DFT results

tetragonal Ti<sub>2</sub>RuIr (P4/mmm, No. 123) by r²SCAN => elastic shear modulus 95.9 GPa, tensile modulus 254 GPa, negative ratio of transverse to axial strain 0.32, volumetric mass density 11 g/cm^3, bulk modulus (K) 236 GPa, A^U 0.21
Sr4Pt2Al3 (C2/m) by r²SCAN => cell volume per atom 27.9 Å^3/atom
La3PdSi3 (Imm2) by r²SCAN => electron occupation of the 3p subshell per silicon atom 2.9, DOS-weighted average of E − E<sub>F</sub> over occupied Si 3p states -2.48 eV
Er2V2O7 (Fd-3m) by HSE06 (remark: 4f levels left out) => calculated minimum vertical gap between the valence and conduction bands 2.41 eV
hexagonal HfTaCAs (P-6m2, No. 187) by r²SCAN => electronic DOS at the Fermi energy 0.15 per eV per atom
cubic Fr<sub>2</sub>MoBr<sub>6</sub> (Fm-3m, No. 225) by r²SCAN+U+rVV10 => density of states effective mass for electrons 3.6 m₀, N<sub>C</sub> (300 K) 1.7e+20 cm^-3, energy separation to the next conduction band of the same spin 2.02 eV, energy distance to the bottom of the conduction band of opposite spin 1.37 eV, hole effective mass 3.3 m₀, density of states effective mass of holes 4.1 m₀
tetragonal SrY<sub>4</sub>Ag<sub>5</sub> (P4/mmm, No. 123) by r²SCAN => cell volume per atom 24.8 Å^3/atom
Zr2Ta4Zn3C3 (C2/c) by r²SCAN => formation energy -0.59 eV/atom
tetragonal ordered Sr<sub>4.5</sub>Ca<sub>0.5</sub>Si<sub>3</sub> (I4/m, No. 87) by r²SCAN => interband contribution to ε<sub>2</sub> at 3 eV 11, interband contribution to ε<sub>2</sub> at 5 eV 5.1
tetragonal Zr<sub>3</sub>GeO<sub>8</sub> (I-42m, No. 121) by r²SCAN => bulk modulus B 219 GPa
hexagonal Ta<sub>4</sub>GeC<sub>2</sub>P (P-6m2, No. 187) by r²SCAN => real relative permittivity (n² − k²) at 633 nm 0.18, imaginary part of the dielectric function at 633 nm 25
La3Rh7Pt2 (R-3m) by r²SCAN => Fermi-level DOS including spin-orbit effects 0.74 per eV per atom, SOC-corrected cohesive energy 5.55 eV/atom